Calculated properties

r2SCAN+rVV10 predicts that Ag substituting for Cu in HgCu₂SiS₂Te₂ (C2) (site fraction 1/8) has a substitution energy of 0.22 eV.
PBEsol predicts that the (11-20) facet of AuFeSr₂O₆ (R-3) (5.6 Å thick film) (remark: not the ground state) has a net magnetic moment μ of 0.30 μ_B/atom.